Calculated properties

Crystal	Case	Method	Remark	Result
reaction Rh(acac)(cod)* → Rh(cod)* + acac* on Rh(211) precovered with 7.9 O per nm²	1.78 nm² cell, acac: acetylacetonate, cod: 1,5-cyclooctadiene	harmonic transition-state theory on r2SCAN+rVV10//rev-vdW-DF2	the same calculation in rev-vdW-DF2 missed its lab check on clean surfaces' barriers; any barrier to entering the layer is left out; only an estimate, as no saddle converged; the slab's lower magnetic state isn't used; may be too fast, as any rise to the separated fragments isn't counted	base-10 logarithm of the reaction probability per incident gas molecule at 300 °C, if not blocked by the layer 0.0
dissociation of adsorbed HCOOH into adsorbed CHOH and O on Ir(111) with 1.9 preadsorbed Cp ligands per nm²	1.61 nm² cell	harmonic transition-state theory on RPBE//rev-vdW-DF2	the layer has a lower arrangement that the search missed; any barrier to entering the layer is left out	base-10 logarithm of the reaction probability per incident gas molecule at 300 °C, if not blocked by the layer -16.0
reaction Ru(Me-amd)2(CO)2* → Ru(CH3NC(CH3)NCH2)(Me-amd)(CO)2* + H* on Ru(10-15)	Me-amd: N,N'-dimethylacetamidinate	harmonic transition-state theory on RPBE//rev-vdW-DF2	DFT didn't follow the whole path	common logarithm of the reaction probability per molecule striking the surface from the gas at 300 °C -1.8
Si$_2$H$_6$(ads) → 2 SiH$_3$(ads) on Mo(321) with 6.3 preadsorbed Br atoms per nm²	1.11 nm² cell	harmonic transition-state theory on optB88-vdW//rev-vdW-DF2	the same calculation in rev-vdW-DF2 missed its lab check on clean surfaces' barriers; the barrier may be far too high, as the path may not begin at the reactant's lowest pose; the layer rearranges into a higher form than its reference, and a lower one may exist; only an estimate, as no saddle converged	base-10 logarithm of the reaction probability per incident gas molecule at 300 °C, if not blocked by the layer -2.9